DFT results

HISS gives a Si vacancy with added H near the interface of SiO2 on the polar faces of 4H-SiC (3.2 Å into the 4H-SiC from interface 1, the Si face, (0001), of 4H-SiC against SiO2) (remark: one site in one model; the passivant doesn't stay bonded at the defect; the defect moves or rebonds away from this site; the same calculation in HSE06 missed its lab check) a thermodynamic transition level ε(+3/+1) relative to the 4H-SiC valence band maximum of 0.45 eV.